Calculated properties

r2SCAN meta-GGA run on Ca5Au2Sb (I4/mcm, no. 140) finished: average formation energy E_f for a vacancy set = 0.68 eV
r2SCAN meta-GGA run on CoAl4 (Cmmm, no. 65) finished: average formation energy E_f for a vacancy set = 1.31 eV
r2SCAN meta-GGA run on LuPtAl (Pnma, no. 62) finished: average formation energy E_f for a vacancy set = 1.91 eV
r2SCAN meta-GGA run on NbAu3 (I4/mmm) finished: average formation energy E_f for a vacancy set = 0.93 eV
r2SCAN meta-GGA run on LaRu2Si2 (I4/mmm, no. 139) finished: average formation energy E_f for a vacancy set = 3.03 eV
r2SCAN meta-GGA run on ScZrFe2GeSi (Pmma, no. 51) finished: average formation energy E_f for a vacancy set = 2.28 eV
r2SCAN+rVV10 run on Sc2CuSi (Amm2, no. 38) finished: average formation energy E_f for a vacancy set = 2.05 eV
r2SCAN meta-GGA run on Zr5Ge3 (I4/mcm, no. 140) finished: average formation energy E_f for a vacancy set = 2.09 eV